Calculated properties

| formula | symmetry | system | theory | remark | result |
|---|---|---|---|---|---|
| CsTiSe3 | #2 | - | r2SCAN+rVV10 shifted to the HSE06 gap | - | direct absorption at 589 nm 8.2 per μm |
| BaCu4As2 | #166 | p-type carriers | r2SCAN with spin–orbit coupling | The undoped crystal's own electrons and holes change the coefficient by 10 μV/K or more up to 10²¹ per cm³ at 300 K, up to 10²¹ at 600 K and up to 10²¹ at 900 K, and the second set's often at heavier doping and lower temperature too. Those values, of which some even have their sign reversed, hang on the overlap, and on giving electrons and holes the same relaxation time. r2SCAN can close a real gap | Seebeck coefficient at 300 K (doping 1e+21 per cm³) 4 μV/K |
| Sc3Co | #63 | - | r2SCAN | - | mean Bader charge (Co) -2.79 e |
| Sb2TeSe2(0001) on a Ba2SnO4(001) substrate | - | - | r2SCAN+rVV10 | - | interface dipole 0.58 eV |
| Sc8Se3S4 | #12 | - | r2SCAN | - | lowest plasmon 12.03 eV; width of hyperbolic range 0.00 eV |
| GeTa2O6 | Cc | W on Ta's site, site 4a at 0.33 0.25 0.03 | r2SCAN with HSE06 band edges | - | zero phonon line (hole capture at charge 0) 2.25 eV; relaxation energy (hole capture at charge 0) 0.79 eV; mean phonon energy (hole capture at charge 0) 88 meV; lower bound on the Huang Rhys factor (hole capture at charge 0) 9.0; classical barrier to nonradiative capture (hole capture at charge 0) 0.67 eV; emission peak if radiative (hole capture at charge 0) 1.46 eV |
| Sc3Zr3MnTe2 | #189 | - | r2SCAN | - | elastic constant (C33) 88.0 GPa |
| CsK2Ho(PO4)2 | P-3m1 | Zr on Ho's site | r2SCAN with HSE06 band edges | 4f levels left out | transition level below conduction band (0/-1) 0.59 eV |
| SrLa2Ir9 | #166 | - | r2SCAN | - | field gradient Vzz (La) 2.00 ×10²¹ V/m² |
| Sr2Pt | #12 | - | r2SCAN+rVV10 | - | field gradient Vzz (Pt) -16.0 ×10²¹ V/m²; field gradient's asymmetry (Pt) 0.45 |
| La2Ni3IrSi4 | #115 | - | r2SCAN | - | quadrupole coupling size (Ir) 181 MHz; highest NQR line (Ir) 90.6 MHz |
| Pd8AuSi2 | #1 | 197Au Mössbauer spectrum | r2SCAN | - | quadrupole splitting (Au) 1.04 mm/s; field gradient Vzz (Au) 9.63 ×10²¹ V/m²; field gradient's asymmetry (Au) 0.30 |